Calculated properties

1. InF3(01-12) slab, ligand transfer F* + AlH(CH3)2 → H* + AlF(CH3)2, which hands H to a top In atom (originally bonded to 6 F), A = 1.17 nm² per surface cell: HSE06-D3(BJ)//r2SCAN+rVV10 (remark: r2SCAN+rVV10 missed its lab check on barriers; no saddle was found; the barrier from the intact adsorbed state is unknown) highest overall barrier between any state and a later state, with the desorption step counted 1.82 eV
2. non-crystalline In–Ga–Zn oxide with [In]:[Ga]:[Zn] = 5:1:6, quenched, defect-free, sample ID 5: LAK ΔSCF on r2SCAN geometries (remark: such values missed their lab check; a learned potential made the glass) change in the average core-level separation Eb(O 1s) − Eb(In 3d) compared with the In2O3 crystal -0.01 eV, Δ(ΔBE) vs. crystalline β-Ga2O3 (mean O 1s BE minus mean Ga 2p BE) -0.55 eV, change in the average core-level separation Eb(O 1s) − Eb(Zn 2p) compared with the ZnO crystal -0.58 eV
3. a free-standing (111) film of 5 cation layers cut from cubic (fluorite, Fm-3m) CeO2, with 3 HCl taken up on each face per 51 Å² cell: r2SCAN+rVV10 (remark: not checked against measurements) surface excess stress parallel to the cell edge of length 7.67 Å (positive values indicate tension) -1.77 N/m, diagonal component of the surface stress tensor perpendicular to the 7.67 Å lattice vector (tension taken as positive) -3.11 N/m, absolute off-diagonal component of the surface stress tensor, with one axis along the 7.67 Å cell edge 0.24 N/m
4. SiO2(101) (α-cristobalite, 4.9 single silanols/nm²), band of the symmetric C-H stretch of CH3 bonded to Hf (one mode per cell) at the reacting site after the step O-H* + Hf(MeCp)2Me(OMe) → O-Hf(MeCp)2Me* + MeOH, A_cell = 1.6 nm²: DFT (PBEsol) (remark: the product may have lower forms) mean length of the bonds involved in the stretch 1.107 angstrom
5. monoclinic HfO2 (P21/c), Zr on Hf's site next to Zr on Hf's site, charge 0, atom: O with 2 Zr at 2.15 to 2.25 Å and 2 Hf at 2.16 to 2.23 Å, 2.2 Å from the defect: r2SCAN ΔSCF (remark: such values missed their lab check) O 1s binding energy shift with respect to the corresponding site in the pristine bulk -0.02 eV, ΔEB(O 1s) relative to the perfect-crystal O site average 0.22 eV, initial-state component of the oxygen 1s XPS chemical shift, referenced to the same crystallographic site in the defect-free host 0.04 eV, final-state relaxation contribution to the O 1s BE shift from the perfect-lattice value at the same site -0.06 eV
6. cubic ordered Ga0.75Al0.25P (#215), iridium-for-gallium substitution, ordered phase of the alloy, optimal growth conditions for incorporation, chemical potentials of -1.21 eV (Ir) and -0.42 eV (Ga) relative to their elemental references: r2SCAN with HSE06 band edges (remark: a lower state may be missing; not checked against measurements) formation energy at the VBM for charge state +1 2.03 eV, formation energy at the VBM for charge state 0 2.81 eV, defect formation enthalpy with the Fermi energy at midgap 2.81 eV
7. WOF3 adsorbed on Si-terminated tetragonal WSi2(112) precovered with 12.1 O per nm², 1.24 nm² cell: optB88-vdW//rev-vdW-DF2 (remark: the same calculation in rev-vdW-DF2 missed its lab check on clean surfaces; the surface itself rearranges; the layer rearranges into a higher form than its reference, and a lower one may exist; may include a further rebuilding of the surface) adsorption energy (negative values indicate binding) -1.85 eV
8. Zn_Al at the Σ3 (111)[1-10] STGB in CsCl-type RuAl, on the Al site under the strongest compression, 1 solute/0.62 nm²: r2SCAN meta-GGA (remark: not checked against measurements) E_seg vs. substitutional solute in bulk RuAl (E_seg < 0: segregation favored) -0.41 eV
9. a Si dangling bond (backed by three O) with added F near the interface of SiO2 on Si(001) (model 2), 2.6 Å into the amorphous SiO2 from interface 1: r2SCAN meta-GGA (remark: one site in one model; the site was built around H, so may be tight; a lower structure may be missing; not checked against measurements) passivation energy relative to F2 molecules (negative if exothermic) with the Fermi level at Si midgap -6.26 eV, reaction energy for passivation by HF with release of 1/2 H2 (EF at Si mid-gap, negative = exothermic) -3.44 eV
10. SiH2Cl adsorbed at 13.4 Si nm⁻² precoverage on the Ni-terminated δ-Ni2Si(100) surface (axes b<a<c), lateral cell area: 1.05 nm²: rev-vdW-DF2 (remark: the surface itself rearranges) shortest bond from adsorbate Si to surface Si 2.35 angstrom, Si–H bond length in the adsorbate 1.49 angstrom, Si–Cl bond length in the adsorbate 2.09 angstrom
11. non-crystalline In–Ga–Zn oxide with [In]:[Ga]:[Zn] = 4:1:1, O atom (bonded to 2 In and 1 Ga; 3.82 Å from the defect) at an O vacancy (charge +2; the missing O was bonded to 2 In and 1 Ga; nearest metals In at 2.0 Å, Ga at 2.1 Å, In at 2.7 Å, Zn at 3.1 Å and Ga at 3.1 Å): LAK on r2SCAN geometries (remark: such values missed their lab check; a learned potential made the glass) C_Q (e²qQ/h) of ¹⁷O 4.01 MHz
12. clean C54-TiSi2(001), C atom (in C6H18HfN3; bonded to 3 H and N; C-N 1.47 Å; one of 5 alike) of reacted HfCp(NMe2)3 (split into C6H18HfN3 (on Si and Ti) and C5H5 (on Ti)), surface concentration Γ = 0.64 nm⁻²: RPBE ΔSCF on r2SCAN+rVV10 geometries (remark: not checked against measurements; the thin slab distorts; the surface is metastable, as it has a lower form; other products may be lower) work-function-corrected C 1s BE shift (adsorbate-free surface Φ added) relative to C coordinated to 3 H and one N in tris(dimethylamino)cyclopentadienylhafnium vapor -1.49 eV
13. amorphous In-Zn oxide (In:Zn = 2:1), O atom (bonded to 2 In and 1 Zn; 3.05 Å from the defect) at interstitial H (charge -1; as a hydroxyl; nearest metals Zn at 2.4 Å, In at 2.5 Å, Zn at 2.8 Å, Zn at 2.8 Å and Zn at 2.9 Å): LAK on r2SCAN geometries (remark: such values missed their lab check; a learned potential made the glass; it may ionize in a larger cell; metals trap two of the electrons, and in HSE06 such forms are almost never as stable as charge +1; includes a lasting rearrangement of the glass) C_Q (e²qQ/h) of ¹⁷O 3.79 MHz
14. Ge–Ge bond breaking in GeH(OH)2–GeH3 by hydrolysis under acid (H3O⁺) in aqueous medium, a molecular model of germanium, plus 3 explicit H2O, etchant conc. 1 M, proceeding associatively on a path other than the lowest found: r2SCAN-D4/SMD//B3LYP-D4 (remark: this method missed its lab check; probably too high, as the hydronium must stay beside the bond; ωB97M-V's barriers for Ge and SiGe are far above those from measured etch rates) free energy of activation ΔG_act (25 °C, max. rise from reactants or any prior minimum) 181.5 kJ/mol
15. TaN (P-62m), Pt migration by the vacancy mechanism, on Ta's site, paired with a vacancy of Ta: RPBE on r2SCAN geometries (remark: not checked against measurements; activation energies built on it missed their lab check) migration barrier Em (∥ [001]) 3.35 eV, upper bound on the migration barrier for three-dimensional diffusion 5.12 eV, E_saddle,max (solute hops) − E_min (solute–vacancy pair) 3.18 eV
16. rhombohedral Bi2Te3 (#166), cleavage fracture on (0001) planes, tetradymite structure, both surfaces Te-terminated, split across an interplanar spacing of 2.97 Å: r2SCAN+rVV10 (remark: on a k-mesh that may miss the band edges) calculated Eg with the two halves rigidly pulled apart by 1.05 Å 0.81 eV, calculated Eg with the two halves rigidly pulled apart by 1.4 Å 0.82 eV, calculated Eg with the two halves rigidly pulled apart by 1.9 Å 0.83 eV, calculated Eg with the two halves rigidly pulled apart by 2.6 Å 0.84 eV, calculated Eg with the two halves rigidly pulled apart by 3.6 Å 0.84 eV